Compound & Symmetry & Functional & Bulk modulus B [GPa] \\
\hline
SrPt$_4$Au$_8$ & I4/mmm & r2SCAN meta-GGA & 140 \\
Sc$_2$FeSnSi & C2/m & r2SCAN meta-GGA & 93 \\
La$_4$Pt$_5$Au$_2$ & P2/m & r2SCAN meta-GGA & 93 \\
La$_4$Pt$_3$Au & Pmm2 & r2SCAN meta-GGA & 84 \\
Ca$_5$AgAu$_4$ & P4/mmm & r2SCAN meta-GGA & 52 \\
RbZn$_2$(HPO$_4$)(PO$_4$) & P-1 & r2SCAN meta-GGA & 43 \\
Ti2NiIr2CuAl2 & P-4m2 & r2SCAN meta-GGA & 202 \\
La3Ni2Cu4 & C2/m & r2SCAN meta-GGA & 77 \\